First-principles data

trigonal SnSiTe$_{3}$ (P$\bar{3}$1m) / rVV10 / cell volume per atom: 32 Å3/atom
Hf3IrAl3Si2 (P-62m) / r2SCAN+D3(BJ) / cell volume per atom: 16 Å3/atom